gaseous HfBr2; ωB97M-V//PBE0-D3(BJ) (remark: spin-contaminated); ET − ES 47.8 kJ mol⁻¹
gaseous MoHCp(CO)2; r²SCAN-D4//ωB97X-D3(BJ); singlet–triplet energy difference (triplet minus singlet) 17.5 kJ mol⁻¹